Calculated properties

With r2SCAN, we obtain for Ca2Mg3Ag (P63/mmc) a mean net atomic charge of Ca from Bader analysis of 1.26 e, a mean net atomic charge of Mg from Bader analysis of 0.16 e and a mean net atomic charge of Ag from Bader analysis of -2.99 e. Calculations on Zn5Ag4Zr (No. 123) with r2SCAN yield a mean net atomic charge of Zr from Bader analysis of 1.03 e, a mean net atomic charge of Ag from Bader analysis of -0.31 e and a mean net atomic charge of Zn from Bader analysis of 0.04 e.